| formula | space group | system | method | remark | result |
|---|---|---|---|---|---|
| ionizing collision of an electron with a free CF3OO molecule producing CF3O + O⁺ + 2e | - | parent molecule: trifluoromethylperoxyl radical | r2SCAN-D4//ωB97X-D3(BJ) | not checked against measurements | thermochemical threshold E_th(0 K) 16.37 eV |
| the gas-phase reaction SiEt4 + H2S → SiEt3(SH) + C2H6 | - | - | transition-state theory on ωB97M(2)//PBE0-D3(BJ) | not checked against measurements; the barrier from the reactants' complex may be much higher | log10(k_obs/s⁻¹) under pseudo-first-order conditions, 100 Pa co-reactant, 200 °C -21.2; log10(k_obs/s⁻¹) under pseudo-first-order conditions, 100 Pa co-reactant, 300 °C -17.0; log10(k_obs/s⁻¹) under pseudo-first-order conditions, 100 Pa co-reactant, 400 °C -14.0 |
| a free-standing (110) film of 8 cation layers cut from polar orthorhombic (Pca21) Hf0.5Zr0.5O2 | - | polar axis c, Hf and Zr in alternate planes, with 1 H2O taken up on each face per 37 Å² cell | r2SCAN+rVV10 | this method missed its lab check | surface formation energy (mean of both faces, relative to the crystal and free H2O at 0 K) 0.98 J/m2; E_ads per H2O on the clean slab (negative if exothermic) -2.250 eV |
| SiH3(NMe2) adsorbed on bare C54-TiSi2(001) | - | molecular adsorbate, areal density 0.64 nm⁻² | r2SCAN+rVV10 | the thin slab distorts; the surface is metastable, as it has a lower form | shortest interfacial Si-Ti bond, adsorbate Si to substrate Ti 2.68 angstrom; shortest interfacial N-Ti bond, adsorbate N to substrate Ti 2.21 angstrom; shortest interfacial H-Ti bond, adsorbate H to substrate Ti 1.82 angstrom; largest Si-N bond length change, adsorbed minus free molecule 0.263 angstrom; largest Si-H bond length change, adsorbed minus free molecule 0.259 angstrom; largest C-N bond length change, adsorbed minus free molecule 0.032 angstrom |
| CH2CHCHC surface species on a Mo3Si(110) slab with silicon termination | - | - | rev-vdW-DF2 | - | sum of net atomic Bader charges over the adsorbate -1.74 e; ΔΦ_ads at an area of 1.35 nm² per adsorbate -0.27 eV; ω_max of the adsorbate (harmonic) 3058 cm-1 |
| O-precovered Ru(0001) (0.25 ML, hcp sites, 2×2) | - | C atom (bonded to 3 H and N; C-N 1.45 Å; one of 2 alike) of intact adsorbed SiMe2(NMe2)2, areal coverage of 0.99 per square nanometer | r2SCAN ΔSCF on r2SCAN+rVV10 geometries | not checked against measurements; the hole is probably overscreened in this small cell | ΔBE(C 1s) vs. C bonded to 3 H and N in Me2Si(NMe2)2(g) after adding Φ of the adsorbate-free surface -0.16 eV; final-state (screening) part of the C 1s shift (relative to C bonded to 3 H and N in gaseous SiMe2(NMe2)2, after adding the adsorbate-free surface's work function) -1.72 eV |
| a-In–Ga–Zn–O with cation ratio In:Ga:Zn = 1:3:2 | - | O atom (bonded to 1 In, 1 Ga and 1 Zn; 3.21 Å from the defect) (the higher in shift of 2 such) at an O vacancy (charge +2; the missing O was bonded to 2 Ga and 1 Zn; nearest metals Ga at 2.3 Å, Zn at 2.7 Å, Ga at 3.2 Å, Ga at 3.4 Å and Zn at 3.5 Å) | DFT (r2SCAN) | not checked against measurements; a learned potential made the glass; without the cell's charged background, about 0.2 eV higher per unit of positive charge; with the core hole its sign may differ | initial-state O 1s core-level shift (CLS) from the mean O binding energy in the defect-free film 0.47 eV; change in the atom's initial-state O 1s binding energy on introducing the defect 0.47 eV |
| 4H-SiC | - | Si self-interstitial, charge-state-specific ground-state geometry | hybrid DFT (HSE06) | not checked against measurements | Fermi level above E_V at which the stable charge state changes between 0 and -2, for a hydrostatic volume change of +1.5% 3.091 eV; thermodynamic transition level ε(0/-2) relative to the valence band maximum under +2% biaxial strain in the (001) plane 2.707 eV; ε(0/-2) − E_VBM for the lowest-energy orientation under [100] uniaxial stress at +1% strain 3.015 eV |
| decomposition of the SiN adsorbate to N and Si adatoms on mixed Al/Rh-terminated RhAl(110) | - | - | optB88-vdW//rev-vdW-DF2 | the same calculation in rev-vdW-DF2 missed its lab check; only an estimate, as no saddle converged | E_TS − E_IS, with the adsorbed reactant as initial state 1.14 eV |
| the transition state of the gas-phase silylation Cu(P(CH3)3)Cp + SiH4 → Cu(P(CH3)3)(SiH3) + CpH | - | singlet path | ωB97X-D3(BJ) | - | d(H–C) of the forming bond 1.49 angstrom; H–C Mayer bond order (forming bond) 0.38 |
| the gas-phase ion-pair formation e⁻ + Ni(CO)3(PH3) → Ni(CO)2(PH3)⁻ + CO⁺ + e⁻ | - | - | ωB97M-V//ωB97X-D3(BJ) | not checked against measurements | thermochemical threshold E_th(0 K) 14.85 eV |
| interstitial O in a stack of orthorhombic Hf0.5Zr0.5O2 between TiN(111) electrodes | - | distance to the outermost electrode plane 1.2 Å, interface 2, sheet density 6.3×10¹³ cm⁻² | DFT-PBEsol | one site in one model; not checked against measurements | ΔE_f at the gate-electrode Fermi level, O2 molecules as reference -5.44 eV |
| clean Co(0001) surface | - | C atom (in C4H10Al; bonded to 3 H and C; one of 2 alike) of reacted AlEt3 (split into C4H10Al (on Co) and C2H5 (on Co)), areal coverage of 1.19 per square nanometer | PBEsol ΔSCF on r2SCAN+rVV10 geometries | its lab check passed, but had no case like this; other products may be lower | C 1s XPS peak position on a Fermi-referenced binding-energy scale calibrated with one measured line 284.25 eV |
| SiMe3Cl adsorbed on W(110), with half a layer of O in threefold hollows (2×1) | - | coverage 0.88 per nm², intact | rev-vdW-DF2 | not checked against measurements; at best metastable, as a reacted form is lower in r2SCAN+rVV10 | electronic adsorption energy ΔE_ads, exothermic negative -0.55 eV |
| clean TiN(100) with adsorbed CO2 | - | molecular adsorbate, areal density 0.86 nm⁻² | r2SCAN+rVV10 | this method missed its lab check | electronic adsorption energy ΔE_ads, exothermic negative -1.13 eV |
| Pb2ZrTiO6 | R3m | Mo atom occupying a Zr lattice site | hybrid DFT (HSE06) | less sure for a partly filled d or f shell; the carriers may be the host's own; a charge may not be stable; the host's gap is unsure | charge-state transition level (-1/-3) referenced to the VBM 3.20 eV; charge-state transition level (-1/-3) under the CBM 0.73 eV |